Simulation summary

SnSiGe2 in Cm, monoclinic by DFT (PBE) => lattice constant a 13.79 Å, lattice constant b 4.161 Å, lattice constant c 7.248 Å, density 4.733 g/cm³, mean distance to the nearest neighbour 2.489 Å, β of the conventional cell 99.80 °
molybdite (MoO3), free-standing 2D crystal, 2 layers by vdW-DF2 => mean electron effective mass 0.73 electron masses
SiSn in Cm, monoclinic, Ge at the Si position (site 5 of 5), 1 in 15 by DFT (r2SCAN) => lattice constant a 7.381 Å, lattice constant b 4.263 Å, lattice constant c 17.53 Å, mean distance from the doped site to its 4 nearest neighbours 2.642 Å, change in volume per atom 0.356 %
HfGe2Si3N8 in Cm, monoclinic by DFT (LDA) (remark: doubtful: it includes the strain energy of another functional's geometry) => formation energy -1.13 eV per atom
TiZrN2 in Cmmm, orthorhombic, neutral missing Zr atom (site 1 of 2), 32-atom cell, from the pure elements by PET-MAD-S 1.6 (machine-learned potential) => formation energy 2.81 eV
PdMnGe in P-62m, hexagonal by WC => density of states within about 0.4 eV of the Fermi level 0.420 states/eV per atom, spin polarisation near the Fermi level -41.24 %, largest spin moment on one atom 3.319 μB
Na2Au in I4/mcm, (101) surface, 6.6 Å film by DFT (PBEsol) => surface energy 0.40 J/m²
Ga3Lu, (111) surface slab, about 10 Å thick, with Tl for the outermost Ga by PBE+D3(BJ) => calculated band gap 0.00 eV
CaSiGe in R3m, rhombohedral by DFT (LDA) (remark: without LO-TO splitting) => highest zone-center phonon frequency 334 cm⁻¹
β-HfNBr in R-3m, rhombohedral, free-standing 2D crystal, 2 layers by r2SCAN+rVV10 => calculated band gap 2.23 eV
MoReTa2S8 in Cm, monoclinic by DFT (PBE) => calculated band gap 0.00 eV
In4TeSe2S in P3m1, trigonal by HSE06@PBE => calculated widest gap near the Fermi level 0.621 eV, calculated gap between filled and empty levels 0.621 eV
W3NbS3Se4Te in Cm, monoclinic by r2SCAN+rVV10 => density of states within about 0.4 eV of the Fermi level 0.314 states/eV per atom
tetragonal WO3 in P4/ncc, (100) surface, 7.9 Å film by DFT (PBE) => electron affinity 6.95 eV [measured: WO3 (P21/c): electron affinity 6.4 eV]
TiZrHfN3 in P3m1, trigonal, neutral missing N atom (next to 3 Ti and 3 Zr), 24-atom cell, from the pure elements by DFT (PBEsol) => formation energy 3.24 eV
La2SSe2 in P-6m2, hexagonal, (11-20) face, 9.3 Å film by DFT (PBE) => ionization potential 3.93 eV
AlInS3 in R3c, rhombohedral, neutral missing Al atom, 30-atom cell, from the pure elements by DFT (PBE) => formation energy 5.61 eV
D022 Al3Ti in I4/mmm, tetragonal, Hf at the Ti position, 1 in 9 by DFT (r2SCAN) => lattice constant a 3.834 Å, lattice constant c 8.589 Å, mean distance from the doped site to its 12 nearest neighbours 2.853 Å, change in volume per atom 1.025 %
AlFe6AsN2 in I-42m, tetragonal by PET-OMat-S (machine-learned potential) => volume 10.7 Å³ per atom
Zr3C2N in P6322, (10-10) surface, 4.9 Å film by r2SCAN+SOC => work function 3.18 eV
MoHfO5 in Pmn21, orthorhombic, (100) face, 7.7 Å film by DFT (PBEsol) => ionization potential 7.06 eV
Nb2O5, neutral O vacancy (site 4 of 5) in a sheet, 28-atom cell by DFT (PBE) (remark: doubtful: the moment doesn't fit the electron count, so bands are partly filled on this k-mesh) => calculated widest gap near the Fermi level 2.740 eV, calculated gap between filled and empty levels 0.000 eV
ZnSiN2 in P3m1, trigonal, neutral Cu in an interstitial position, 36-atom cell by DFT (LDA) => net spin moment of the cell 1 μB, largest spin moment on one atom 0.301 μB
Hf3S5Te in R3, sheet, 2 layers by HSE06@PBE (remark: doubtful) => ionization potential 6.11 eV
zinc-blende GaSb in F-43m by PET-MAD-S 1.6+D3(BJ) (machine-learned potential) => formation energy -0.21 eV per atom [measured: formation enthalpy -41.84 kJ/mol, or -0.2168 eV/atom (298 K)]
Ru3Mn in P63/mmc, hexagonal by DFT (LDA) => density of states within about 0.4 eV of the Fermi level 0.911 states/eV per atom
Cd6SeSTe4 in Cm, monoclinic by DFT (PBE) => calculated band gap 0.28 eV
CoLiF4 in P21/c, monoclinic, (010) face, 4.8 Å film by hybrid DFT (HSE06) (remark: not the ground state) => electron affinity 6.19 eV
VGeSn in Fdd2, orthorhombic, (010) face, 6.7 Å film by DFT (PBE) (remark: doubtful) => net magnetic moment 0.27 μB per atom
MnKS2 in C2/c, monoclinic, (001) face, 12.2 Å film by DFT (PBE) => net magnetic moment 0.60 μB per atom
AlGaNP in P3m1, trigonal by SevenNet-0 (machine-learned potential) (remark: without LO-TO splitting) => highest zone-center phonon frequency 602 cm⁻¹
RhAl2 in P4/mmm, tetragonal, neutral missing Rh atom, 24-atom cell by DFT (r2SCAN) => mean outward shift of the defect site's first shell of neighbours -0.028 Å, largest shift of a host atom 0.079 Å